DFT results

r2SCAN gives Rh4ZnGe2 in P4/mmm, #123 a wavelength (dip in reflectance) of 420 nm and a reflectance (dip in reflectance) of 42 %.